At the r²SCAN level, L12 TiPd₃ shows a lowest zone-centre optic mode frequency (negative when imaginary) of 138.1 1/cm.
Measurements on unstrained Ga2O3 (β, C2/m) find an electronic permittivity of 3.57 and a refractive index of 1.9 (approximate, near infrared). At the GGA-PBEsol level, Rh2O3(II)-type Ga₂O₃ ((100) biaxial strain, ε = +1%) shows a lowest zone-centre optic mode frequency (negative when imaginary) of 131.2 1/cm, an average electronic part of the relative permittivity of 4.734 and a mean long-wavelength refractive index of 2.176.
At the GGA-PBEsol level, CuZn₃Te₄ [P-43m] ((110) biaxial strain, ε = -2%) (remark: without LO-TO splitting) shows a highest Γ-point phonon frequency of 197 1/cm.
According to DD-r2SCANH, CsRb₂I₃ [P-3m1] has a calculated band-gap energy of 6.38 eV.